Mg4AuZn (I422, no. 97) / DFT (r2SCAN) / gold 5d density of states at the Fermi energy per eV per gold atom: 0.042 / zinc 3d density of states at the Fermi energy per eV per zinc atom: 0.006
Rb3La2InS6 (C2/m, no. 12) / r2SCAN+rVV10 / electron m* (∥ b): 0.58 m₀ / electron effective mass along a: 0.59 m₀ / me* (⊥ ab): 44 m₀
Y2Pt3InGa4 (P-4m2, no. 115) / DFT (r2SCAN) / first-neighbor distance r(Pt–Ga): 2.41 Å / first-neighbor distance r(In–Ga): 2.65 Å / first-neighbor distance r(Y–Pt): 3.19 Å
BaGa2TiO6 (C2/c, no. 15) / hybrid DFT (HSE06) / theoretical band-gap energy: 4.78 eV